DFT results

Formula, Space group, System, Theory, Remark, Result, measured
CaGeSi, R3m, -, MACE-MPA-0 (machine-learned potential), -, volume 22.7 Å^3/atom, -
ordered BSi6.5Sn7.5, P1, middle pair, PET-MAD-S 1.6 (machine-learned potential), -, energy of the pair relative to the two isolated defects -0.119 eV, -
PdPtCd4MgZn, Fmm2, -, PET-OMAD-S (machine-learned potential), -, volume 17.2 Å^3/atom, -
PbSiGe3C5, R3m, -, r2SCAN+rVV10, doubtful: it includes the strain energy of another functional's geometry, ΔE_f 0.52 eV/atom, -
BiSb3SeTe5, R3m, -, r2SCAN+D3(BJ), -, lattice parameter a 4.265 Å; cell length c 61.33 Å, -
Zn6SeTe5, C2, -, Stillinger-Weber (force field), -, lowest optical-branch frequency at the BZ center (negative for an imaginary mode) 70.54 cm-1, -
body-centered cubic niobium, -, "tantalum on a lattice site, 1 in 32", WC, doubtful: it includes the strain energy of another functional's geometry, energy of substitution 0.01 eV, -
PaIr3, P4/mmm, "Ru substituting for Ir (site 2 of 2), under +2.4% of biaxial strain in the (001) plane, 1 in 24", PBEsol, -, lattice parameter a 4.134 Å; cell length c 3.954 Å; average of the 12 shortest interatomic distances from the doping site 2.875 Å; lattice volume change on a per-atom basis -0.031 %, -
ordered Mg0.5Zn0.5O, Pmn21, "nickel at the zinc position, 1 in 8", PBE, -, net spin magnetisation per cell 1.999 μB; maximum spin magnetic moment on a single atom 1.563 μB, -
TaNbO5, P2/m, "zirconium at the tantalum position, 1 in 4", BLYP, -, calculated largest energy gap near the Fermi level 2.192 eV; calculated energy separation between the highest filled and lowest empty states 0.000 eV, -
niobium indium carbide MAX phase, P63/mmc, -, r²SCAN, -, lattice parameter a 3.182 Å; cell length c 14.45 Å, "a = 3.17, c = 14.37 Å"
L12 MnPt3, Pm-3m, -, PBEsol, -, DOS within ~0.2 eV of E_F 0.825 states/eV per atom; ⟨v_F⟩ 4.048 10⁵ m/s; spin polarization near E_F 23.71 %; maximum spin magnetic moment on a single atom 3.752 μB, "ordered moment 3.6 μB (Cu3Au type, for Mn, 77 K, atomically ordered)"